DFT results

SnSi8C (Cm, No. 8), neutral V_Si (site 7 of 8), vs. pure elements, 30 atoms/cell by HSE06 (remark: doubtful: it includes the strain energy of another functional's geometry) → defect formation energy 1.57 eV
In6Se3S5 (R3m, No. 160), N_S (site 1 of 3), 1 out of 10 by HISS → density of states within about 0.4 eV of the Fermi level 0.094 states/eV per atom
LiIr2AgO6 (R3) by r²SCAN → density of states within about 0.4 eV of the Fermi level 0.643 states/eV per atom
Ir3Ni (P4/mmm), (110) surface, 7.6 Å film by r²SCAN → surface energy 3.13 J/m2
Bi2ZnO4(010) surface (C2/m, No. 12), 8.5 Å thick film by r2SCAN+rVV10 → calculated band gap 2.31 eV
In4AuIrSr2 (Amm2, No. 38), neutral V_Au, vs. pure elements, 32 atoms/cell by r²SCAN → defect formation energy 1.63 eV
Sn4S3SeTe4 (P3m1, No. 156), neutral V_Sn (site 1 of 4), 36-atom simulation cell by r2SCAN+D3(BJ) → mean outward shift of the defect site's first shell of neighbours 0.078 Å, largest shift of a host atom 2.147 Å
MoSeTe (P-3m1, No. 164), neutral V_Se (site 2 of 2), 36-atom simulation cell by r2SCAN+rVV10 → mean outward shift of the defect site's first shell of neighbours 0.070 Å, largest shift of a host atom 0.169 Å
AlGaGe(110) surface (F-43m, No. 216), 11.0 Å thick film by rSCAN (remark: doubtful: it includes the strain energy of another functional's geometry) → surface energy 0.63 J/m2
Mo4WAl (C2/m) by r²SCAN → bulk modulus 243 GPa
Zn3HgBe2S6 (C2, No. 5) by HSE06 → volume 18.6 Å³/atom
MoZrSi4C6 (Pmm2, No. 25), neutral C_Si (site 3 of 4), 48-atom simulation cell by HSE06 → density of states within about 0.4 eV of the Fermi level 0.143 states/eV per atom
Ca2Zn7In (P-4m2) by HSE06 → density of states within about 0.4 eV of the Fermi level 0.390 states/eV per atom
SnSiO4 (I4_1md, No. 109) by GGA-PBEsol → mean electron mass 0.28 m_e
Ca2CuO2Cl2 (I4/mmm), (100) surface, 3.8 Å film by r²SCAN (remark: doubtful) → work function 5.28 eV
chalcopyrite ZnGeP2 (I-42d), Rh substituting for Ge, 1 in 10 by HSE06 → substitution energy 0.91 eV
TaHfS2Se2 (P2/m, No. 10), 2D sheet, layer count 1 by r2SCAN+D3(BJ) → cleavage energy 0.40 J/m2
NbTiHfN3 (P3m1, No. 156) by r2SCAN+SOC (remark: doubtful: it includes the strain energy of another functional's geometry) → energy of formation -1.65 eV/atom
NiAs-type aluminium phosphide, Ti_Al, 1 out of 18 by GGA-PBEsol → density of states within about 0.4 eV of the Fermi level 0.179 states/eV per atom
Ag4Sr3BaAs2Sb2 (Cm, No. 8) by GGA-PBEsol → volume 26.6 Å³/atom
CuPdLa2Ge2(11-20) surface (P-6m2, No. 187), 6.4 Å thick film by r²SCAN → surface energy 1.31 J/m2
MoV7 (R-3m, No. 166), Ti_Mo, 1 out of 4 by GGA-PBEsol → substitution energy 0.47 eV
ZnWN2 (P63mc) by MACE-MPA-0 (machine-learned potential) → bulk modulus 239 GPa
MoNb2Zr3N6 (P3m1, No. 156), Ta_Nb (site 2 of 2), 1 out of 8 by GGA-PBEsol → substitution energy 0.06 eV
Y2CF2, (11-20) slab, slab thickness of about 7 Å, indexed in the ordered cell, Y atoms nearest the surface replaced with Sc by r²SCAN → ionization energy 3.99 eV
Fe4ZrHf3(110) surface (P4/mmm, No. 123), 11.0 Å thick film by HSE06 (remark: doubtful: it includes the strain energy of another functional's geometry) → surface energy 2.89 J/m2
AlIrTaLi (F-43m, No. 216), neutral V_Ir, vs. pure elements, 32 atoms/cell by HSE06 (remark: doubtful: it includes the strain energy of another functional's geometry) → defect formation energy 7.15 eV
FePd2Cu (P4/mmm), neutral O interstitial, 32-atom cell by GGA-PBEsol → density of states within about 0.4 eV of the Fermi level 0.683 states/eV per atom, spin polarisation near the Fermi level -41.15 %, net spin moment of the cell 28.04 μB, largest spin moment on one atom 2.984 μB
Al3CuNi(11-20) surface (R3m, No. 160), 4.2 Å thick film by GGA-PBEsol (remark: doubtful) → density of states within about 0.2 eV of the Fermi level 0.747 states/eV per atom
LaZn3In (C2/m), Mg substituting for Zn (4-fold site), 1 in 18 by GGA-PBEsol → lattice constant a 6.188 Å, lattice constant b 10.82 Å, lattice constant c 6.164 Å, mean distance from the doped site to its 4 nearest neighbours 2.673 Å, change in volume per atom 1.222 %
Sn3Si2 (R3m, No. 160) by r²SCAN → energy of formation 0.14 eV/atom
Al3Sc5(100) surface (I4/mmm, No. 139), 10.9 Å thick film by GGA-PBEsol → density of states within about 0.2 eV of the Fermi level 1.288 states/eV per atom